{"compound": "amorphous SiO2 with 4.1 OH per 100 Å² of surface", "system": "reaction O-H* + Ru(EtCp)2 → O-Ru(EtCp)* + EtCpH (Ru(EtCp)2 = bis(ethylcyclopentadienyl)ruthenium) at a full inhibitor layer of phenol (bound by phenol + OH* → C6H5O* + H2O; 4.1 per nm²), less one molecule per cell,, 10 Pa gas pressure, 1.45 nm² cell", "method": "transition-state theory on ωB97M-V//r2SCAN+rVV10", "remark": "not checked against measurements; from a constrained structure, not a true saddle; one patch of a glass that a learned potential made; the slab has a lower form; with estimated vibrations", "common logarithm of the forward reaction rate coefficient (per second, from the adsorbed state) at 250 °C": -49.9}
{"compound": "amorphous HfO2 with 6.7 OH per 100 Å² of surface", "system": "reaction Mo(NMe2)4 → Mo(NMe2)3* + NMe2* (Mo(NMe2)4 = tetrakis(dimethylamido)molybdenum), 10 Pa gas pressure, 1.19 nm² cell", "method": "transition-state theory on HSE06-D3(BJ)//r2SCAN+rVV10", "remark": "r2SCAN+rVV10 missed its lab check on sticking probabilities; a lower path may exist; a spin crossing wasn't calculated; a structure isn't fully relaxed; crowded by its periodic images; one patch of a glass that a learned potential made; other bonds change too; the path was followed in a higher electronic state; with estimated vibrations", "common logarithm of the forward reaction rate coefficient (per second, from the adsorbed state) at 250 °C": -1.0}
{"compound": "Cu (111), bare", "system": "reaction [C4H9S]* + Ru(EtCp)(NC4H4) → EtCp* + [C4H9S]Ru(NC4H4) (Ru(EtCp)(NC4H4) = (ethylcyclopentadienyl)(pyrrolyl)ruthenium) at a full inhibitor layer of butanethiol (bound by BuSH → C4H9S* + ½ H2; 6.1 per nm²), 10 Pa gas pressure, 1.48 nm² cell", "method": "transition-state theory on rev-vdW-DF2//r2SCAN+rVV10", "remark": "not checked against measurements; a structure isn't fully relaxed; a surface atom is drawn up, over an unknown barrier; an inhibitor lifts off the surface, over an unknown barrier; from a constrained structure, not a true saddle; with estimated vibrations", "common logarithm of the forward reaction rate coefficient (per second, from the adsorbed state) at 250 °C": -29.0}
{"compound": "Ru (0001), bare", "system": "reaction CoCp2 → Co(C5H5)* + C5H5* (CoCp2 = bis(cyclopentadienyl)cobalt) at a full inhibitor layer of acetic acid (bound by AcOH → C2H3O2* + ½ H2; 7.6 per nm²), 10 Pa gas pressure, 1.57 nm² cell", "method": "transition-state theory on rev-vdW-DF2//r2SCAN+rVV10", "remark": "not checked against measurements; an inhibitor lifts off the surface, over an unknown barrier; from a constrained structure, not a true saddle; includes a rearrangement of the surface; the inhibitors move aside, over an unknown barrier; with estimated vibrations", "common logarithm of the forward reaction rate coefficient (per second, from the adsorbed state) at 250 °C": -34.5}
{"compound": "W (110), bare", "system": "reaction MoCl5 → MoCl4* + Cl* at a full inhibitor layer of butylsilane (bound by SiH3(nBu) → SiC4H11* + ½ H2; 4.7 per nm²), 10 Pa gas pressure, 1.48 nm² cell", "method": "transition-state theory on rev-vdW-DF2//r2SCAN+rVV10", "remark": "not checked against measurements; from a constrained structure, not a true saddle; other bonds change too; the adsorbed precursor is ionized, so this holds only at about one per cell; the inhibitors move aside, over an unknown barrier; the top is only an upper limit; the top may be a constrained point on the way into the layer; with estimated vibrations", "common logarithm of the forward reaction rate coefficient (per second, from the adsorbed state) at 400 °C": 3.3}